Calculated properties

Ba2TiO4 [P21/c] by r2SCAN+rVV10 -> ρ_calc 5.24 g/cc, decomposition energy ΔEd (compound minus competing phases) 7 meV/atom, cohesive energy Ec 6.29 eV per atom; vs expt.: density 5.3 g/cm³ (pycnometric)
Si2Se [P2/c] by evGW0 -> calculated electronic band gap 1.18 eV
CdHfO3 [Pnma] by DFT-r2SCAN -> rigidity modulus 85 GPa, tensile modulus 223 GPa
Y4Ge2N [I4/mmm] by DFT-r2SCAN -> net magnetic moment μ 0.00 μB per atom